First-principles data

* TiNb3C4 [Cmmm]: DFT-LDA magnetic moment 0.00 μB/atom
* Ti₂Sn₃O₁₀ [P4̄2₁m]: r2SCAN meta-GGA calculated VBM–CBM gap 2.31 eV